the gas-phase dissociative ionization e⁻ + GeH2Ph → GeH2⁺ (as loosely held pieces) + Ph + 2 e⁻
functional: CCSD(T)//ωB97X-D3(BJ)
remark: not checked against measurements
minimum energy thermochemically required for the reaction at 0 K: 11.56 eV

I-loss channel forming SiBr<sub>2</sub>I⁻ in DEA to gaseous SiBr<sub>2</sub>I<sub>2</sub>
functional: ωB97M-V//ωB97X-D3(BJ)
remark: not checked against measurements
minimum energy thermochemically required for the reaction at 0 K: -0.38 eV